DFT results

Bi2OS2 (P4/nmm) by r²SCAN+rVV10 -> formation energy -0.79 eV/atom
CuSi2P2 (P1) by r2SCAN -> density 3.40 g/cm³, cohesive energy 4.16 eV/atom, states at Fermi level 0.072 per eV per atom